DFT results

* Hf-Zr-Zn compound HfZrZn<sub>2</sub> (Fm-3m): DFT-r2SCAN PDOS(E<sub>F</sub>) of hafnium 5d orbitals per eV per atom of Hf 0.30, PDOS(E<sub>F</sub>) of zirconium 4d orbitals per eV per atom of Zr 0.26, PDOS(E<sub>F</sub>) of zinc 3d orbitals per eV per atom of Zn 0.005
* TiTaC2 (R-3m): DFT-r2SCAN PDOS(E<sub>F</sub>) of titanium 3d orbitals per eV per atom of Ti 0.44, PDOS(E<sub>F</sub>) of tantalum 5d orbitals per eV per atom of Ta 0.37, PDOS(E<sub>F</sub>) of carbon 2p orbitals per eV per atom of C 0.14